Calculated properties

Crystal	System	Method	Result
reactant complex of the gas-phase reaction Hf(CH3O)3Cp + B(OH)(OSiH3)2 → Hf(OB(OSiH3)2)(CH3O)3 + CpH	singlet; second reactant: a molecular model of boron's hydroxyl; surface modeled: silica	ωB97X-D3(BJ)	hydrogen–carbon distance for the bond that the reaction forms 2.96 Å; hydrogen-carbon bond order from Mayer analysis for the bond that the reaction forms 0.00
the transition state of the gas-phase reaction CoCp(CO)2 + C6H5OH → Co(OC6H5)(CO)2 + CpH	triplet path; second reactant: a molecular model of a phenolic hydroxyl; surface modeled: an oxidised carbon mask, or a resist	ωB97X-D3(BJ)	H-C distance (forming bond) 1.28 Å; forming-bond H-C Mayer BO 0.60
transition state of the gas-phase reaction Mo(MeCp)(CO)2(NO) + C6H5OH → Mo(OC6H5)(CO)2(NO) + MeCpH	singlet path; second reactant: a molecular model of a phenolic hydroxyl; surface modeled: an oxidised carbon mask, or a resist; MeCpH: 1-methylcyclopentadiene	ωB97X-D3(BJ)	H-C distance (forming bond) 1.31 Å; forming-bond H-C Mayer BO 0.58
transition state of the gas-phase protolysis Ru(C2H5)Cp(CO)2 + HI → Ru(C2H5)I(CO)2 + CpH	reaction path with 2S+1 = 1	ωB97X-D3(BJ)	H-C distance (forming bond) 1.26 Å; forming-bond H-C Mayer BO 0.54